Simulation summary

## Ti2MnFe (P4/mmm), +2.25% biaxial strain in the (001) plane, other dimensions held
PBE+D2 results
net spin moment: 0.15 μB per atom

## ordered InTe₀.₂₅Se₀.₂₅S₀.₅ (P3m1, trigonal)
PBE+D3(BJ) results
remark: without LO-TO splitting
ω_max(Γ): 256 cm^-1